At the HSE06 level, Mo on the Si site in cubic CaSiO3 perovskite (1 in 8) (remark: doubtful) shows a computed largest E_g near the Fermi energy of 1.673 eV.
At the r2SCAN level, a neutral Y vacancy (next to 12 Mg and 4 Y) in Y3Mg8Ca (P3m1) (36-atom cell) shows a density of states within about 0.4 eV of the Fermi energy of 0.837 states/eV per atom.